Compound	Symmetry	System	Functional	Nearest-neighbour Na–Ga distance, charge state +1 [Å]
ordered Ga0.75Al0.25P	P-43m	Na_i center, an ordered alloy	r²SCAN	2.54